Calculated properties

[r²SCAN on HSE06 geometries] β-silicon nitride in P63/m, substitutional Ge on the Si site complexed with an O interstitial, charge -1, spin 1/2, about C1 symmetry, nucleus: N with 2 Si at 1.71 to 1.78 Å and 1 Ge at 1.82 Å, 2.17 Å from the atom with the most spin (remark: this charge is never the stable one; the sign means little, as η is near 1): e²Qq/h (¹⁴N) = 1.56 MHz
[r²SCAN on HSE06 geometries] wurtzite aluminum nitride, Al vacancy, charge 0, spin 3/2, about C3v symmetry, nucleus: N with 4 Al at 1.88 to 1.91 Å, 5.04 Å from the atom with the most spin, mean of 3 alike: e²Qq/h (¹⁴N) = 0.12 MHz, local spin population from Voronoi analysis = 0.029 electrons